Simulation summary

Q: What does ωB97M-V//ωB97X-D3(BJ) give for the gas-phase ligand exchange Sc(MeCp)3 + Al(CH3)3 → Sc(MeCp)2(CH3) + Al(MeCp)(CH3)2?
A: The Eckart tunneling correction factor for the highest transition state at 100 °C is 1, the Eckart tunneling correction factor for the highest transition state at 200 °C is 1, the Eckart tunneling correction factor for the highest transition state at 300 °C is 1 and the Eckart tunneling correction factor for the highest transition state at 400 °C is 1.

Task: estimate the ωB97M-V//ωB97X-D3(BJ) result for the gas-phase protolysis Ti(N(CH3)2)2Cl2 + HCl → Ti(N(CH3)2)Cl3 + HN(CH3)2.
Answer: Eckart tunneling correction factor for the highest transition state at 100 °C 1, Eckart tunneling correction factor for the highest transition state at 200 °C 1, Eckart tunneling correction factor for the highest transition state at 300 °C 1 and Eckart tunneling correction factor for the highest transition state at 400 °C 1

Q: What does ωB97M-V//ωB97X-D3(BJ) give for the homogeneous gas-phase protolytic reaction between TaH2(CH3O)3 and H2 producing TaH3(CH3O)2 and CH3OH?
A: The Eckart tunneling correction factor for the highest transition state at 100 °C is 1, the Eckart tunneling correction factor for the highest transition state at 200 °C is 1, the Eckart tunneling correction factor for the highest transition state at 300 °C is 1 and the Eckart tunneling correction factor for the highest transition state at 400 °C is 1.

Q: What does ωB97M-V//ωB97X-D3(BJ) give for the gas-phase ligand exchange Mo(CH2CHCH2)Cp(CO)2 + SiH3N(CH3)2 → Mo(N(CH3)2)Cp(CO)2 + SiH3CH2CHCH2?
A: The Eckart tunneling correction factor for the highest transition state at 100 °C is 1, the Eckart tunneling correction factor for the highest transition state at 200 °C is 1, the Eckart tunneling correction factor for the highest transition state at 300 °C is 1 and the Eckart tunneling correction factor for the highest transition state at 400 °C is 1.

Task: estimate the ωB97M-V//ωB97X-D3(BJ) result for the gas-phase ligand metathesis Sn(N(CH3)2)4 + BH3 → SnH(N(CH3)2)3 + BH2N(CH3)2.
Answer: Eckart tunneling correction factor for the highest transition state at 100 °C 1, Eckart tunneling correction factor for the highest transition state at 200 °C 1, Eckart tunneling correction factor for the highest transition state at 300 °C 1 and Eckart tunneling correction factor for the highest transition state at 400 °C 1

Q: What does ωB97M-V//ωB97X-D3(BJ) give for the gas-phase abstraction Cu(P(CH3)3)(acac) + H → Cu(CH3C(O)CHC(CH2)O)(P(CH3)3) + H2 (acac: acetylacetonate)?
A: The Eckart tunneling correction factor for the highest transition state at 100 °C is 4.4, the Eckart tunneling correction factor for the highest transition state at 200 °C is 2.4, the Eckart tunneling correction factor for the highest transition state at 300 °C is 1.8 and the Eckart tunneling correction factor for the highest transition state at 400 °C is 1.6.

Q: What does ωB97M-V//ωB97X-D3(BJ) give for the gas-phase exchange SiH(N(CH3)2)3 + GeH4 = SiH2(N(CH3)2)2 + GeH3N(CH3)2?
A: The Eckart tunneling correction factor for the highest transition state at 100 °C is 1.1, the Eckart tunneling correction factor for the highest transition state at 200 °C is 1, the Eckart tunneling correction factor for the highest transition state at 300 °C is 1 and the Eckart tunneling correction factor for the highest transition state at 400 °C is 1.

Q: What does ωB97M-V//ωB97X-D3(BJ) give for the homogeneous gas-phase protolytic reaction between SiF2(NH2)2 and NH3 producing SiF(NH2)3 and HF?
A: The Eckart tunneling correction factor for the highest transition state at 100 °C is 1, the Eckart tunneling correction factor for the highest transition state at 200 °C is 1, the Eckart tunneling correction factor for the highest transition state at 300 °C is 1 and the Eckart tunneling correction factor for the highest transition state at 400 °C is 1.

Task: estimate the ωB97M-V//ωB97X-D3(BJ) result for the gas-phase protolysis NiCp2 + CH3C(O)OH → Ni(CH3C(O)O)Cp + CpH.
Answer: Eckart tunneling correction factor for the highest transition state at 100 °C 3.9, Eckart tunneling correction factor for the highest transition state at 200 °C 2.2, Eckart tunneling correction factor for the highest transition state at 300 °C 1.7 and Eckart tunneling correction factor for the highest transition state at 400 °C 1.5

Q: What does ωB97M-V//ωB97X-D3(BJ) give for the homogeneous gas-phase protolytic reaction between InF3 and CH3SH producing In(CH3S)F2 and HF?
A: The Eckart tunneling correction factor for the highest transition state at 100 °C is 1, the Eckart tunneling correction factor for the highest transition state at 200 °C is 1, the Eckart tunneling correction factor for the highest transition state at 300 °C is 1 and the Eckart tunneling correction factor for the highest transition state at 400 °C is 1.

Task: estimate the ωB97M-V//ωB97X-D3(BJ) result for the vapor-phase ligand metathesis of WO2Cl2 with GeH4 giving WH(O)2Cl and GeH3Cl.
Answer: Eckart tunneling correction factor for the highest transition state at 100 °C 1, Eckart tunneling correction factor for the highest transition state at 200 °C 1, Eckart tunneling correction factor for the highest transition state at 300 °C 1 and Eckart tunneling correction factor for the highest transition state at 400 °C 1

Q: What does ωB97M-V//ωB97X-D3(BJ) give for the gas-phase abstraction Cu(P(CH3)3)(acac) + CH3 → Cu(P(CH2)(CH3)2)(acac) + CH4 (acac: acetylacetonate)?
A: The Eckart tunneling correction factor for the highest transition state at 100 °C is 14, the Eckart tunneling correction factor for the highest transition state at 200 °C is 4.5, the Eckart tunneling correction factor for the highest transition state at 300 °C is 2.7 and the Eckart tunneling correction factor for the highest transition state at 400 °C is 2.1.